Simulation summary

We ran SevenNet-l3i5 (machine-learned potential) on Fe7Pd in R-3m and found that its bulk modulus is 231 GPa.

We ran hybrid DFT (HSE06) on tetragonal Cs2IF in P4/mmm, tetragonal and found that its calculated band gap is 5.3 eV.

When cubic CdRhPdZn in F-43m, cubic is calculated with PET-MAD-S 1.6 (machine-learned potential), the formation energy is -0.4 eV/atom.

We ran rev-vdW-DF2 on orthorhombic Hf6Sc2In in Immm, orthorhombic (remark: doubtful: it includes the strain energy of another functional's geometry) and found that its energy of mixing from Sc8In and Hf8In in the I4/mmm structure is -2.317 meV/atom.

We ran MS1 on tetragonal Sr2IrH5 in I4mm, tetragonal and found that its volume is 14 Å³/atom.

When triclinic Ag2Ga2SeSTe2 in P1, triclinic is calculated with DD-r2SCANH, the calculated band gap is 1.6 eV.

We ran mTASK on rhombohedral LiAl2NbO6 in R3, rhombohedral and found that its hole mass (harmonic mean over directions) is 2.455 m_e.

We ran DFT (LDA) on scheelite strontium tungstate and found that its formation energy is -3.0 eV/atom. When it is measured, the formation enthalpy is -393 kcal/mol (298 K).